When Ni₂HfZrS₆ (space group P312, trigonal) is calculated with r2SCAN+rVV10, the D_calc is 5.17 g/cc, the formation energy with respect to competing phases is 81 meV atom⁻¹ and the E_coh is 5.30 eV/atom.

We ran r2SCAN on LiNb₃V₈In₄ (space group Pm-3m, cubic) and found that its D_calc is 7.05 g/cc, its E_coh is 4.26 eV/atom and its density of states at the Fermi energy is 0.847 per eV per atom.

When BaCr₂RuO₆ (space group Cmcm, orthorhombic) is calculated with r2SCAN+U, the D_calc is 5.14 g/cc and the formation energy with respect to competing phases is 37 meV atom⁻¹.

When TiV₄W₃ (space group P-4m2, tetragonal) is calculated with r2SCAN, the D_calc is 11.31 g/cc, the formation energy with respect to competing phases is 47 meV atom⁻¹, the E_coh is 5.93 eV/atom and the density of states at the Fermi energy is 1.03 per eV per atom.

We ran r2SCAN on Ti4Ru3Cu3 (space group P4/mmm) and found that its D_calc is 8.24 g/cc, its formation energy with respect to competing phases is 51 meV atom⁻¹, its E_coh is 5.42 eV/atom and its density of states at the Fermi energy is 0.64 per eV per atom.

We ran r2SCAN+rVV10 on La2SiN2S2 (space group Pmmn) and found that its D_calc is 5.11 g/cc, its formation energy with respect to competing phases is 331 meV atom⁻¹ and its E_coh is 5.87 eV/atom.

When Ir₂VO₇ (space group P2₁/c, monoclinic) is calculated with r2SCAN+rVV10, the D_calc is 8.76 g/cc, the formation energy with respect to competing phases is 44 meV atom⁻¹, the E_coh is 5.44 eV/atom and the density of states at the Fermi energy is 0.39 per eV per atom.

We ran r2SCAN on Ba2CaRuSb3 (space group P1) and found that its D_calc is 5.60 g/cc, its formation energy with respect to competing phases is 77 meV atom⁻¹, its E_coh is 3.82 eV/atom and its density of states at the Fermi energy is 0.24 per eV per atom.

We ran r2SCAN on CaPb(CO₃)₂ (space group P2₁/c, monoclinic) and found that its D_calc is 4.64 g/cc and its E_coh is 5.68 eV/atom.

We ran r2SCAN on Ti₄Mn (space group I4/m, tetragonal) and found that its D_calc is 5.25 g/cc, its formation energy with respect to competing phases is 13 meV atom⁻¹, its E_coh is 4.43 eV/atom and its density of states at the Fermi energy is 1.07 per eV per atom.

When Cs3Mn3InAsF9 (space group C222) is calculated with HSE06, the D_calc is 5.04 g/cc and the formation energy with respect to competing phases is 92 meV atom⁻¹.

When ZrCo₂Ag (space group P4/nmm, tetragonal) is calculated with r2SCAN, the D_calc is 8.63 g/cc, the formation energy with respect to competing phases is 147 meV atom⁻¹, the E_coh is 4.54 eV/atom and the density of states at the Fermi energy is 0.56 per eV per atom.

When Zr₂TiO₆ (space group P-62m, hexagonal) is calculated with r2SCAN, the D_calc is 6.42 g/cc, the formation energy with respect to competing phases is 209 meV atom⁻¹ and the E_coh is 7.07 eV/atom.

When 4H-BaMnO₂ is calculated with r2SCAN+U, the D_calc is 5.43 g/cc and the formation energy with respect to competing phases is 8 meV atom⁻¹.

When Mn₄AlSnGe (space group P4/nmm, tetragonal) is calculated with r2SCAN, the D_calc is 6.62 g/cc, the formation energy with respect to competing phases is 61 meV atom⁻¹, the E_coh is 3.50 eV/atom and the density of states at the Fermi energy is 0.35 per eV per atom.

We ran r2SCAN+U on In₂CrO₃ (space group C2/m, monoclinic) and found that its D_calc is 4.85 g/cc and its formation energy with respect to competing phases is 221 meV atom⁻¹.